Simulation summary

- Zr2CoRhAs2 (Pm, no. 6): DFT (r2SCAN) Co–As nearest-neighbor distance 2.49 Å, Zr–Co nearest-neighbor distance 2.49 Å, Zr–Rh nearest-neighbor distance 2.58 Å
- SrCu2SeS (Cmcm, no. 63): DFT (r2SCAN) average Bader volume of Sr 17.7 Å³, average Bader volume of Cu 14.0 Å³, average Bader volume of Se 25.5 Å³, average Bader volume of S 25.8 Å³
- Sr3Rh7Si2 (R-3m): DFT (r2SCAN) CIELAB lightness L* 82, a* 1, b* value 9, chroma C* 9
- Ni5InSb (P4/mmm): DFT (r2SCAN) Ni-3d N(E_F) per eV per Ni atom 0.29, In-5s N(E_F) per eV per In atom 0.045, In-5p N(E_F) per eV per In atom 0.15, Sb-5s N(E_F) per eV per Sb atom 0.013, Sb-5p N(E_F) per eV per Sb atom 0.20
- Hg2V3Br8 (C2/m): r2SCAN+U+rVV10 calculated band gap in the semiconducting spin channel 2.04 eV
- C20H28NiS6 (P-1): r2SCAN+SOC r²SCAN energy gap with spin-orbit interaction 0.66 eV
- Ag6Zn6In (P6/mmm): DFT (r2SCAN) Ag-4d N(E_F) per eV per Ag atom 0.034, Zn-3d N(E_F) per eV per Zn atom 0.005, In-5s N(E_F) per eV per In atom 0.11, In-5p N(E_F) per eV per In atom 0.42
- ScNi3Zn9 (C2/m, no. 12): DFT (r2SCAN) Sc-3d N(E_F) per eV per Sc atom 1.26, Ni-3d N(E_F) per eV per Ni atom 0.43, Zn-3d N(E_F) per eV per Zn atom 0.009
- NaCoF3 (Cmcm): r2SCAN+U m_e*[100] 26 m₀
- C14H12ClNO2 (P-1, no. 2): r2SCAN+rVV10 H–N nearest-neighbor distance 1.01 Å, C–H nearest-neighbor distance 1.08 Å, C–O nearest-neighbor distance 1.23 Å, shortest C–C distance 1.38 Å, C–Cl nearest-neighbor distance 1.74 Å
- La2Y3Pd2 (C2/m): DFT (r2SCAN) palladium 4d occupation number per atom 9.2, E_F-referenced center of mass of the occupied Pd 4d partial DOS -3.53 eV
- C2H8Cl6CuNZr (P2_1/c, no. 14): r2SCAN+rVV10 hole effective mass along b 19 m₀, hole mass 6° off the a-axis 19 m₀
- RbTl2SF (P2_1/m, no. 11): r2SCAN+SOC SOC-induced valence-band spin splitting 0.00 meV, k-linear spin-splitting coefficient of the valence band 0.00 eV Å, magnitude of the conduction-band spin splitting 0.00 meV, spin-splitting strength α in the conduction band 0.00 eV Å
- EuSnS2 (P21/c): r2SCAN+rVV10 calculated E_g^dir 0.11 eV, calculated fundamental gap including spin–orbit effects 0.00 eV
- La4CuZn3 (P4/mmm): DFT (r2SCAN) La-5d N(E_F) per eV per La atom 1.44, La-4f N(E_F) per eV per La atom 0.13, Cu-3d N(E_F) per eV per Cu atom 0.17, Zn-3d N(E_F) per eV per Zn atom 0.020
- NiPd2Pt (P4mm, no. 99): DFT (r2SCAN) DOS at E_F 0.71 per eV per atom